Computed values

Q: What does r2SCAN meta-GGA give for the (10-10) surface of Ca9Sn3N2 (P-3m1)?
A: The surface formation energy is 0.77 J m-2.

Task: estimate the r2SCAN meta-GGA result for the AgCuHgGeTe4 (123) surface (I-4, no. 82).
Answer: surface formation energy 0.34 J m-2

Q: What does r2SCAN meta-GGA give for the Ni10Ge2SbO16 (10-14) surface (R-3m, no. 166)?
A: The surface formation energy is 0.81 J m-2.

Task: estimate the r2SCAN meta-GGA result for the Fe3Pt (111) surface (Fm-3m, no. 225).
Answer: surface formation energy 2.23 J m-2

Q: What does r2SCAN meta-GGA give for the Zr4O5N2 (021) surface (Fmm2, no. 42)?
A: The surface formation energy is 1.19 J m-2.

Task: estimate the r2SCAN+rVV10 result for the (110) surface of ZnIn2SnAs4 (I-42m).
Answer: surface formation energy 0.74 J m-2

Task: estimate the r2SCAN meta-GGA result for the GeSe (01-12) surface (R3m, no. 160).
Answer: surface formation energy 0.20 J m-2

Q: What does r2SCAN meta-GGA give for the LiCuSb (11-23) surface (P6_3mc, no. 186)?
A: The surface formation energy is 0.62 J m-2.

Q: What does r2SCAN meta-GGA give for the (101) surface of Y2Zr2N3 (C2/m)?
A: The surface formation energy is 1.54 J m-2.

Q: What does r2SCAN meta-GGA give for the LiMoN2 (10-14) surface (P6_3/mmc, no. 194)?
A: The surface formation energy is 1.05 J m-2.

Task: estimate the r2SCAN+rVV10 result for the KCd4P3 (10-17) surface (R-3m, no. 166).
Answer: surface formation energy 0.63 J m-2

Q: What does r2SCAN+rVV10 give for the (121) surface of CdIn2GeAs4 (I-4)?
A: The surface formation energy is 0.73 J m-2.

Q: What does r2SCAN meta-GGA give for the SiP (100) surface (C2/m, no. 12)?
A: The surface formation energy is 0.70 J m-2.

Task: estimate the r2SCAN meta-GGA result for the LaBiO3 (0001) surface (R-3, no. 148).
Answer: surface formation energy 0.21 J m-2

Q: What does r2SCAN meta-GGA give for the TiPdPb (111) surface (P-4, no. 81) (remark: may be polar)?
A: The surface formation energy is 1.34 J m-2.

Task: estimate the r2SCAN meta-GGA result for the Zr2Nb (11-20) surface (P-3m1, no. 164).
Answer: surface formation energy 1.73 J m-2

Q: What does r2SCAN meta-GGA give for the VMo2 (10-11) surface (P-3m1, no. 164)?
A: The surface formation energy is 3.39 J m-2.

Q: What does r2SCAN+U give for the Cu2Pa4O11 (11-1) surface (C2/c, no. 15)?
A: The surface formation energy is 0.90 J m-2.

Q: What does r2SCAN meta-GGA give for the ZnGa2O4 (11-20) surface (R-3, no. 148)?
A: The surface formation energy is 1.18 J m-2.

Q: What does r2SCAN meta-GGA give for the HgTi2O5 (01-1) surface (P-1, no. 2)?
A: The surface formation energy is 0.42 J m-2.

Task: estimate the r2SCAN meta-GGA result for the Rb3As4OBr4Cl2F7 (010) surface (P1, no. 1).
Answer: surface formation energy 0.08 J m-2

Q: What does r2SCAN+rVV10 give for the (11-1) surface of LiAlGe6 (P-1)?
A: The surface formation energy is 1.13 J m-2.

Task: estimate the r2SCAN+rVV10 result for the Rb2HgZn2GeTe6 (10-1) surface (C2/c, no. 15) (remark: perhaps lowered by a distortion).
Answer: surface formation energy 0.33 J m-2

Q: What does r2SCAN meta-GGA give for the (010) surface of CaTeO3 (Pnma)?
A: The surface formation energy is 0.52 J m-2.

Task: estimate the r2SCAN+rVV10 result for the ZnIn4ON4 (100) surface (Cmc2_1, no. 36).
Answer: surface formation energy 1.37 J m-2

Q: What does GGA-PBEsol give for the rock-salt SnP (210) surface?
A: The surface formation energy is 0.69 J m-2.

Q: What does r2SCAN+rVV10 give for the (211) surface of LiGaS2 (I-42d)?
A: The surface formation energy is 0.83 J m-2.

Q: What does r2SCAN meta-GGA give for the Al4GeAs2Se (110) surface (I-4, no. 82) (remark: may be polar)?
A: The surface formation energy is 0.86 J m-2.

Task: estimate the r2SCAN+rVV10 result for the ScIn3Ti2Se10 (111) surface (C2/m, no. 12).
Answer: surface formation energy 0.50 J m-2

Q: What does GGA-PBEsol give for the Nb6InSb (312) surface (Pm-3, no. 200)?
A: The surface formation energy is 2.23 J m-2.

Q: What does r2SCAN meta-GGA give for the Ta2Ru4ZnSn (101) surface (I4_1/amd, no. 141)?
A: The surface formation energy is 2.70 J m-2.

Task: estimate the r2SCAN+rVV10 result for the AuSi2P3 (13-3) surface (Cc, no. 9).
Answer: surface formation energy 0.83 J m-2